Calculated properties

SrSnF6 (space group R-3); DD-r2SCANH with spin-orbit coupling; calculated band-gap energy 11.0 eV
Li4ZnTeO6 (space group C2/c); HSE06; calculated band-gap energy 5.0 eV
CsRuIrSi2 (space group I-4m2); r²SCAN; calculated band-gap energy 0.0 eV
Dy2Co2Sn (space group Immm); r²SCAN (remark: 4f levels left out); calculated band-gap energy 0.0 eV
Tl2Bi4PtO8 (space group P-1); HSE06+D3; calculated band-gap energy 2.1 eV
InNHF (space group P2_1); HSE06+D3; calculated band-gap energy 2.5 eV
CuMg30BSe32 (space group C2); HSEsol; calculated band-gap energy 2.5 eV
disodium disulfate (space group P-1); DD-RSH-CAM; calculated band-gap energy 10.7 eV
USc6C6 (space group R-3); r2SCANh; calculated band-gap energy 0.8 eV
Rh2FeAl (space group Fm-3m); r²SCAN; calculated band-gap energy 0.0 eV
LiTiW3Si8N16 (space group P-6m2); r²SCAN; calculated band-gap energy 0.0 eV
ZnGeSe3 (space group P222_1); r2SCAN+rVV10; calculated band-gap energy 1.8 eV